Computed values

Compound; Symmetry; System; Method; Remark; Result
c-Si; -; substitutional Cr impurity (Cr_{Si}); r²SCAN; may be far off, from a poor partition; "Q_Bader(Cr), q = 0 0.63 e; Q_Bader(Cr), q = -1 0.62 e"
elementary step Al(CH3)2BrCl* + * → Al(CH3)BrCl* + CH3* on Al-terminated Al3Ta(110); -; -; rev-vdW-DF2; this method puts whole depositions too far uphill; reaction energy for separately adsorbed reactants and products -0.43 eV
N + Zn system (two neutral atoms in free space); -; lowest electronic state found, spin-unrestricted; scalar-relativistic MP2; "less sure, as one determinant describes the pair poorly; unlike r2SCAN's"; "N↑ − N↓ at 1.5 Å separation 3; N↑ − N↓ at 1.6 Å separation 3"
SiHMe3 adsorbed on bare β-Ga2O3(010); -; coverage 0.73 per nm², reacted: split into SiC3H9 (on O) and H (on Ga), 1 Si-H bond opened; RPBE-D3//r²SCAN+rVV10; "not checked against measurements; the surface is metastable, as it has a lower form; other products may be lower"; reaction energy for chemisorption from the gas, with reaction at the surface (negative = exothermic) -2.81 eV
polar o-phase of HfO2 (Pca2₁); -; (111) film at +3% biaxial strain; r²SCAN+rVV10; -; "crystal density 10.198 g/cm^3; effective infrared-active mode frequency 272 cm-1"
Ti2N; P4_2/mnm; Au interstitial migration; optB86b-vdW on r²SCAN geometries; not checked against measurements; "energy barrier for migration parallel to [001] 0.55 eV; migration barrier in all three dimensions 2.19 eV; formation energy of the highest transition state for Au migration, referenced to bulk Au 5.15 eV"
the reaction SiCl2I* → SiClI* + Cl* on Ni-terminated δ-Ni2Si(100) (axes b < a < c); -; -; optB88-vdW//rev-vdW-DF2; "the same calculation in rev-vdW-DF2 missed its lab check; a bond is so stretched that an adsorbate may be little more than its pieces"; activation barrier relative to the adsorbed reactant 0.36 eV
monoclinic ZrO2; P2_1/c; Zr-site Os (Os_{Zr}), net spin 1 μB at charge +3 and 2 μB at charge +2; HSE; such values missed their lab check; "structural relaxation energy of the q = +3 state from the atomic positions of the q = +2 state 0.83 eV; Huang–Rhys factor for lattice relaxation after the charge-state change +2 → +3, evaluated in charge state +3 18; ħΩ (charge +3, +3/+2 configuration coordinate) 37 meV; structural relaxation energy of the q = +2 state from the atomic positions of the q = +3 state 0.91 eV; Huang–Rhys factor for lattice relaxation after the charge-state change +3 → +2, evaluated in charge state +2 21; ħΩ (charge +2, +3/+2 configuration coordinate) 37 meV"
HfCl4 adsorbed on TiN(111) terminated by a complete F layer on the sites of the next N layer; -; coverage 1.08 per nm², reacted: split into HfFCl3 (with F from the surface, unbound) and Cl (on Ti), 1 Hf-Cl bond opened; vdW-DF2; "not checked against measurements; an idealized termination; other products may be lower"; reaction energy for chemisorption from the gas, with reaction at the surface (negative = exothermic) -0.55 eV
rutile SnO2; P4_2/mnm; Sn-site In (In_{Sn}); DD-RSH-CAM; -; "d_min(In–O), q = +1 2.01 angstrom; Δr(In) from the lattice site, q = +1 0.33 angstrom; d_min(In–O), q = 0 2.08 angstrom; Δr(In) from the lattice site, q = 0 0.14 angstrom; d_min(In–O), q = -1 2.14 angstrom; Δr(In) from the lattice site, q = -1 0.00 angstrom"
Zn dopant at the fcc-Cu Σ17[001](410) STGB; -; substituting for Cu 1.9 Å from the boundary plane, one solute atom per 0.79 nm²; r²SCAN; this method missed its lab check; segregation energy ΔE_seg from a bulk Cu substitutional site (negative if bound) -0.01 eV
cleavage of free OsBr4⁺ into OsBr3 and Br with the charge retained on the Br fragment; -; -; ωB97M-V//ωB97X-D3(BJ); not checked against measurements; 0 K dissociation energy 5.19 eV